| Crystal | Symmetry | Case | Functional | Electron effective mass [m0] |
|---|---|---|---|---|
| BaPbMo2O8 | I-4 | - | DFT (LDA) | 1.19 |
| wurtzite beryllia | - | pressure: 6 GPa | DFT-PBEsol | 0.61 |